Calculated properties

ordered TlI0.25Cl0.75 [#8] / r2SCAN+rVV10 / mean bond length at the I site for 7-fold coordination: 3.416 angstrom / mean bond length at the Cl site for 7-fold coordination: 3.355 angstrom